tetragonal CaCs2H4 (space group I4/mmm, no. 139) by DFT (r2SCAN) → energy spacing of the two uppermost valence bands 0.18 eV
monoclinic ordered K1.5Na0.5AuAs (space group Pm, no. 6) by r²SCAN+rVV10 → energy spacing of the two uppermost valence bands 0.32 eV
tetragonal CsPbBF4Br2 (space group P-4m2, no. 115) by r²SCAN+rVV10 → energy spacing of the two uppermost valence bands 1.13 eV
triclinic C12H11NO7 (space group P-1, no. 2) by r²SCAN+rVV10 → energy spacing of the two uppermost valence bands 0.00 eV
tetragonal CdLiRbSe2 (space group I-4m2, no. 119) by r²SCAN+rVV10 → energy spacing of the two uppermost valence bands 0.07 eV
orthorhombic PbCaRbF7 (space group Cmcm, no. 63) by DFT (r2SCAN) → energy spacing of the two uppermost valence bands 0.00 eV
hexagonal ordered Cs2.5Na0.5As (space group P63/mmc, no. 194) by r²SCAN+rVV10 → energy spacing of the two uppermost valence bands 0.00 eV
rhombohedral NaInC2O6 (space group R-3, no. 148) by DFT (r2SCAN) → energy spacing of the two uppermost valence bands 0.00 eV
BaPtS6 (space group P-1) by r²SCAN+rVV10 → energy spacing of the two uppermost valence bands 0.06 eV
monoclinic TbYO4 (space group Cm, no. 8) by DFT (r2SCAN) → energy spacing of the two uppermost valence bands 0.59 eV
tetragonal Cs3SrCu2S7C7N7 (space group I-42m, no. 121) by DFT (r2SCAN) → energy spacing of the two uppermost valence bands 0.00 eV
monoclinic SnGe2F6 (space group C2/c, no. 15) by r²SCAN+rVV10 → energy spacing of the two uppermost valence bands 0.32 eV
rhombohedral AlTa3P6O24 (space group R3, no. 146) by DFT (r2SCAN) → energy spacing of the two uppermost valence bands 0.02 eV
triclinic C20H23N3O6S2 (space group P1, no. 1) by r²SCAN+rVV10 → energy spacing of the two uppermost valence bands 1.61 eV
rhombohedral SnLa3O6 (space group R-3, no. 148) by DFT (r2SCAN) → energy spacing of the two uppermost valence bands 1.57 eV
monoclinic ordered InSb0.5P0.5 (space group Cm, no. 8) by r²SCAN+rVV10 → energy spacing of the two uppermost valence bands 0.20 eV
tetragonal ZnSmAsO (space group P4/nmm, no. 129) by DFT (r2SCAN) → energy spacing of the two uppermost valence bands 0.00 eV
Ag2MgInF7 (space group Imma) by DFT (r2SCAN) → energy spacing of the two uppermost valence bands 0.00 eV
trigonal Ra3P2S8 (space group P-3m1, no. 164) by r²SCAN+rVV10 → energy spacing of the two uppermost valence bands 0.15 eV
trigonal TiNpNaO6 (space group P-31c, no. 163) by DFT (r2SCAN) → energy spacing of the two uppermost valence bands 0.00 eV
monoclinic CsH2 (space group C2/m, no. 12) by DFT (r2SCAN) → energy spacing of the two uppermost valence bands 0.03 eV
tetragonal copper(I) sulfide by DFT (r2SCAN) → energy spacing of the two uppermost valence bands 0.00 eV
BaSi2S5 (space group Fd-3m) by r²SCAN+rVV10 → energy spacing of the two uppermost valence bands 0.00 eV
KPtPaTe3 (space group Cmcm) by r²SCAN+rVV10 → energy spacing of the two uppermost valence bands 0.06 eV